rev-vdW-DF2 run on 1,3-cyclohexadiene on the Mo(110) surface with 1.8 CH2CHCHCH2/nm² preadsorbed, 1.12 nm² cell, chd: 1,3-cyclohexadiene (remark: the layer has a lower arrangement that the search missed) finished: d(C_ads–Mo_surf), shortest = 2.15 Å, d(H_ads–Mo_surf), shortest = 1.95 Å, longest C-C bond length in the adsorbate = 1.53 Å, r(C–H) within the adsorbate = 1.17 Å